First-principles data

PBEsol on rescaled r2SCAN geometries run on Al2O3 (R-3c), mode I cleavage on (01-12), corundum phase, O termination on both faces, interlayer spacing 1.35 Å at the cleavage plane (remark: not checked against measurements) finished: relaxed work of separation W_sep in the 1×1 surface cell (both surfaces combined) = 3.65 J m⁻², rigid decohesion energy (sum over both surfaces, no relaxation) = 4.67 J m⁻², critical stress σc for rigid cleavage, estimated at the r²SCAN peak-stress opening = 40.2 GPa
RPBE on rescaled r2SCAN geometries run on Al (Fm-3m), decohesion at a (111) layer of lithium atoms substituting for aluminum, 3.63 Li atoms/nm² (1 per 4 primitive surface cells), charge-neutral supercell, cleaved between atomic layers 2.30 Å apart (remark: not checked against measurements) finished: ideal work of separation to form two relaxed surfaces = 1.405 J m⁻²
GGA-PBEsol run on Fe (Im-3m), decohesion at a (110) layer of copper atoms substituting for iron, 4.55 Cu atoms/nm² (1 per 4 primitive surface cells), charge-neutral supercell, cleaved between atomic layers 1.97 Å apart (remark: not checked against measurements) finished: ideal work of separation to form two relaxed surfaces = 5.38 J m⁻²
PBEsol on rescaled r2SCAN geometries run on MgO (Fm-3m), mode I cleavage on (311), interlayer spacing 0.63 Å at the cut, O termination on one face and Mg on the other (remark: not checked against measurements; may depend on the slab's thickness) finished: relaxed work of separation W_sep in the 1×1 surface cell (both surfaces combined) = 6.85 J m⁻², rigid decohesion energy (sum over both surfaces, no relaxation) = 7.53 J m⁻²
HSE06 on r2SCAN geometries run on PbTe (Fm-3m), mode I cleavage on (110), 6.54 Å × 9.24 Å simulation cell, separated along a stepped cut (remark: not checked against measurements) finished: relaxed cleavage energy (sum over both faces, most stable structure found in r2SCAN) = 0.505 J m⁻²
r²SCAN run on NbC (Fm-3m), cleavage on the (110) plane, with a stepped cut in a cell of 4.48 × 6.34 Å (remark: not checked against measurements; may depend on the slab's thickness; r2SCAN probably overstates the clean faces' magnetism) finished: relaxed cleavage energy (sum over both faces, most stable structure found in r2SCAN) = 4.69 J m⁻²
PBEsol on rescaled r2SCAN geometries run on Cu (Fm-3m), decohesion at a (111) layer of cadmium atoms substituting for copper, 4.52 Cd atoms/nm² (1 per 4 primitive surface cells), charge-neutral supercell, cleaved between atomic layers 2.06 Å apart (remark: not checked against measurements) finished: ideal work of separation to form two relaxed surfaces = 2.54 J m⁻²
PBEsol on rescaled r2SCAN geometries run on AlN (P63mc), mode I cleavage on (01-12), wurtzite structure, with a stepped cut in a cell of 6.21 × 7.96 Å at 67° (remark: not checked against measurements; may depend on the slab's thickness) finished: relaxed cleavage energy (sum over both faces, most stable structure found in r2SCAN) = 6.01 J m⁻²
r2SCAN+rVV10 on r2SCAN geometries run on NiAl (Pm-3m), mode I cleavage on (100), 2.86 Å × 5.72 Å simulation cell, separated along a stepped cut (remark: not checked against measurements; r2SCAN probably overstates the clean faces' magnetism) finished: relaxed cleavage energy (sum over both faces, most stable structure found in r2SCAN) = 5.55 J m⁻²
RPBE on rescaled r2SCAN geometries run on Rh (Fm-3m), decohesion at a (111) layer of silicon atoms substituting for rhodium, 4.0 Si atoms/nm² (1 per 4 primitive surface cells), charge-neutral supercell, cleaved between atomic layers 2.19 Å apart (remark: not checked against measurements) finished: ideal work of separation to form two relaxed surfaces = 3.41 J m⁻²
r2SCAN+rVV10 on r2SCAN geometries run on FeAl (Pm-3m), cleavage on the (110) plane, cut between atomic planes 2.01 Å apart, with Fe and Al outermost on both sides (remark: not checked against measurements) finished: relaxed work of separation W_sep in the 1×1 surface cell (both surfaces combined) = 5.32 J m⁻², rigid decohesion energy (sum over both surfaces, no relaxation) = 5.80 J m⁻², critical stress σc for rigid cleavage, estimated at the r²SCAN peak-stress opening = 39.3 GPa
HSE06 on r2SCAN geometries run on HfO2 (P21/c), mode I cleavage on (100), monoclinic baddeleyite phase, a < b < c, β = 100°, cleaved between atomic layers 0.72 Å apart, both surfaces O-terminated (remark: not checked against measurements) finished: relaxed work of separation W_sep in the 1×1 surface cell (both surfaces combined) = 3.63 J m⁻²
optB88-vdW on rescaled r2SCAN+rVV10 geometries run on Sb2Te3 (R-3m), cleavage on the (0001) plane, tetradymite structure, cut between atomic planes 2.98 Å apart, with Te outermost on both sides (remark: not checked against measurements) finished: relaxed work of separation W_sep in the 1×1 surface cell (both surfaces combined) = 0.378 J m⁻², rigid decohesion energy (sum over both surfaces, no relaxation) = 0.378 J m⁻², peak traction for rigid separation, estimated at the r2SCAN+rVV10 peak opening = 1.42 GPa
RPBE on rescaled r2SCAN geometries run on TiAl (P4/mmm), mode I cleavage on (111), L1₀-ordered, cleavage between atomic layers 2.31 Å apart, exposing titanium and aluminum on each side (remark: not checked against measurements; may be of another magnetic state) finished: relaxed work of separation W_sep in the 1×1 surface cell (both surfaces combined) = 3.10 J m⁻², rigid decohesion energy (sum over both surfaces, no relaxation) = 3.19 J m⁻², critical stress σc for rigid cleavage, estimated at the r²SCAN peak-stress opening = 21.3 GPa
RPBE on rescaled r2SCAN geometries run on PtAl2 (Fm-3m), cleavage on the (110) plane, fluorite-type structure, cut between atomic planes 2.09 Å apart, with Pt and Al outermost on both sides (remark: not checked against measurements) finished: relaxed work of separation W_sep in the 1×1 surface cell (both surfaces combined) = 2.40 J m⁻², rigid decohesion energy (sum over both surfaces, no relaxation) = 2.48 J m⁻², critical stress σc for rigid cleavage, estimated at the r²SCAN peak-stress opening = 17.6 GPa
RPBE on rescaled PBEsol geometries run on Co (P63/mmc), decohesion at a (0001) layer of zinc atoms substituting for cobalt, 4.78 Zn atoms/nm² (1 per 4 primitive surface cells), charge-neutral supercell, cleaved between atomic layers 1.98 Å apart (remark: not checked against measurements) finished: ideal work of separation to form two relaxed surfaces = 3.23 J m⁻²
r²SCAN run on NaCl (Fm-3m), mode I cleavage on (100), cleaved between atomic layers 2.80 Å apart, each surface terminated by both Na and Cl (remark: not checked against measurements) finished: relaxed work of separation W_sep in the 1×1 surface cell (both surfaces combined) = 0.413 J m⁻², rigid decohesion energy (sum over both surfaces, no relaxation) = 0.428 J m⁻², theoretical cohesive strength for rigid-block separation = 3.51 GPa, opening displacement at peak traction = 0.45 Å, ideal work of separation per severed bond (no relaxation) = 0.21 eV
r²SCAN run on CaF2 (Fm-3m), mode I cleavage on (311), fluorite, corrugated cut, interlock depth 0.82 Å, F termination on both faces (remark: not checked against measurements) finished: relaxed work of separation W_sep in the 1×1 surface cell (both surfaces combined) = 1.679 J m⁻²
r2SCAN+rVV10 on r2SCAN geometries run on Ag (Fm-3m), mode I cleavage on (110), cut across the 1.45 Å interlayer gap (remark: not checked against measurements) finished: relaxed work of separation W_sep in the 1×1 surface cell (both surfaces combined) = 2.68 J m⁻², rigid decohesion energy (sum over both surfaces, no relaxation) = 2.76 J m⁻², critical stress σc for rigid cleavage, estimated at the r²SCAN peak-stress opening = 14.0 GPa
r2SCAN+rVV10 on r2SCAN geometries run on BN (F-43m), mode I cleavage on (110), cleaved between atomic layers 1.28 Å apart, each surface terminated by both B and N (remark: not checked against measurements) finished: relaxed work of separation W_sep in the 1×1 surface cell (both surfaces combined) = 6.52 J m⁻², rigid decohesion energy (sum over both surfaces, no relaxation) = 10.42 J m⁻², critical stress σc for rigid cleavage, estimated at the r²SCAN peak-stress opening = 92.0 GPa
r²SCAN run on TaN (Fm-3m), cleavage on the (100) plane, cut between atomic planes 2.20 Å apart, with Ta and N outermost on both sides (remark: not checked against measurements; in r2SCAN the structure is unstable, or nearly so, even before it's strained; may depend on the slab's thickness; r2SCAN probably overstates the clean faces' magnetism) finished: relaxed work of separation W_sep in the 1×1 surface cell (both surfaces combined) = 1.81 J m⁻²
r2SCAN+rVV10 on r2SCAN geometries run on Ni2Al3 (P-3m1), mode I cleavage on (0001), D513 structure, cut between atomic planes 1.44 Å apart, with Al outermost on both sides (remark: not checked against measurements) finished: relaxed work of separation W_sep in the 1×1 surface cell (both surfaces combined) = 4.09 J m⁻², rigid decohesion energy (sum over both surfaces, no relaxation) = 4.17 J m⁻², critical stress σc for rigid cleavage, estimated at the r²SCAN peak-stress opening = 25.7 GPa
PBEsol on rescaled r2SCAN geometries run on Si3N4 (P63/m), mode I cleavage on (10-11), β-Si3N4-type structure, cut between atomic planes 0.26 Å apart, with N outermost on both sides (remark: not checked against measurements; may depend on the slab's thickness) finished: relaxed work of separation W_sep in the 1×1 surface cell (both surfaces combined) = 5.79 J m⁻²
PBEsol on rescaled r2SCAN geometries run on TiC (Fm-3m), mode I cleavage on (111), stepped fracture surface, in-plane cell vectors of 6.12 and 6.12 Å at 60° to each other (remark: not checked against measurements; may be of another magnetic state) finished: relaxed cleavage energy (sum over both faces, most stable structure found in r2SCAN) = 6.37 J m⁻²
PBEsol on rescaled r2SCAN geometries run on Pt (Fm-3m), decohesion at a (111) layer of copper atoms substituting for platinum, 3.72 Cu atoms/nm² (1 per 4 primitive surface cells), charge-neutral supercell, cleaved between atomic layers 2.27 Å apart (remark: not checked against measurements) finished: ideal work of separation to form two relaxed surfaces = 3.94 J m⁻²
r2SCAN+rVV10 on r2SCAN geometries run on Zn (P63/mmc), mode I cleavage on (0001), cut across the 2.46 Å interlayer gap (remark: not checked against measurements) finished: relaxed work of separation W_sep in the 1×1 surface cell (both surfaces combined) = 1.12 J m⁻², rigid decohesion energy (sum over both surfaces, no relaxation) = 1.167 J m⁻², critical stress σc for rigid cleavage, estimated at the r²SCAN peak-stress opening = 5.46 GPa
PBEsol on rescaled r2SCAN geometries run on Ru (P63/mmc), decohesion at a (0001) layer of magnesium atoms substituting for ruthenium, 3.95 Mg atoms/nm² (1 per 4 primitive surface cells), charge-neutral supercell, cleaved between atomic layers 2.13 Å apart (remark: not checked against measurements) finished: ideal work of separation to form two relaxed surfaces = 5.07 J m⁻²
r2SCAN+rVV10 on r2SCAN geometries run on C (Fd-3m), mode I cleavage on (111), cleaved between layers 1.54 Å apart, reconstructed surface cell 2.52 × 4.36 Å (remark: not checked against measurements) finished: relaxed cleavage energy (sum over both faces, most stable structure found in r2SCAN) = 8.34 J m⁻²
r2SCAN+rVV10 on r2SCAN geometries run on MgF2 (P42/mnm), mode I cleavage on (100), rutile structure, cleaved between atomic layers 0.49 Å apart, both surfaces F-terminated (remark: not checked against measurements) finished: relaxed work of separation W_sep in the 1×1 surface cell (both surfaces combined) = 2.06 J m⁻², rigid decohesion energy (sum over both surfaces, no relaxation) = 2.48 J m⁻², critical stress σc for rigid cleavage, estimated at the r²SCAN peak-stress opening = 17.7 GPa
PBEsol on rescaled r2SCAN geometries run on Ga2O3 (C2/m), cleavage on the (-111) plane, β-gallia-type structure, axes b < c < a, β = 104°, cut between atomic planes 0.30 Å apart, with O outermost on both sides (remark: not checked against measurements) finished: relaxed work of separation W_sep in the 1×1 surface cell (both surfaces combined) = 2.82 J m⁻², rigid decohesion energy (sum over both surfaces, no relaxation) = 3.97 J m⁻², critical stress σc for rigid cleavage, estimated at the r²SCAN peak-stress opening = 32.1 GPa
RPBE on rescaled r2SCAN geometries run on AuAl2 (Fm-3m), mode I cleavage on (111), cubic fluorite phase, cleavage between two adjacent Al planes spaced 1.73 Å apart (remark: not checked against measurements) finished: relaxed work of separation W_sep in the 1×1 surface cell (both surfaces combined) = 1.90 J m⁻², rigid decohesion energy (sum over both surfaces, no relaxation) = 1.955 J m⁻², critical stress σc for rigid cleavage, estimated at the r²SCAN peak-stress opening = 14.4 GPa
PBEsol on rescaled r2SCAN geometries run on SiO2 (P3121), mode I cleavage on (0001), α-quartz structure, cut between atomic planes 0.54 Å apart, with O outermost on both sides, reconstructed in a cell of 4.91 × 8.51 Å (remark: not checked against measurements; may depend on the slab's thickness; the slab may have begun to change phase, so it may depend on the thickness) finished: relaxed cleavage energy (sum over both faces, most stable structure found in r2SCAN) = 0.863 J m⁻²